Simulation summary

Task: estimate the DFT (PBEsol) result for a (11-20)-oriented surface of 2H-BaMnO3 (space group #194) (slab thickness = 8.6 Å) (remark: not the ground state).
Answer: magnetic moment 0.6 μ_B/atom

Q: What does r2SCAN+rVV10 give for a (11-20)-oriented surface of CdHg2SeTe2 (space group #156) (slab thickness = 6.9 Å)?
A: The EA is 4.1 eV.

Task: estimate the HSE06@PBE result for ordered Ba0.5Sr0.5Ag2O2 (space group #119).
Answer: calculated band gap E_g 2.9 eV

Q: What does rev-vdW-DF2 give for a nanosheet of FeNbO2Se2 (space group #10) (2L)?
A: The density of states within about 0.2 eV of the Fermi energy is 0.602 states/eV per atom, the spin polarisation near the Fermi level is -27.55 % and the largest atomic spin magnetic moment is 2.642 Bohr magnetons.

Q: What does CHGNet 0.3.0 (machine-learned potential) give for SrPbMgMoO6 (space group #82)?
A: The elastic Debye temperature θ_D is 331.4 K.

Task: estimate the PBE+D3(BJ) result for SiSSe (space group #156).
Answer: volume 19 Å^3/atom

Q: What does HSE06@PBE give for a (001)-oriented surface of monoclinic HfO2 (space group #14) (slab thickness = 10.4 Å)?
A: The EA is 2.8 eV.
In experiments on HfO2 (phase not stated), the electron affinity is 2.5 eV.

Task: estimate the DFT-LDA result for P substituting for Si in Ge3Si (space group C2/m) (under +1% of biaxial strain in the (11-20) plane, 1 in 8).
Answer: substitutional energy 0.3 eV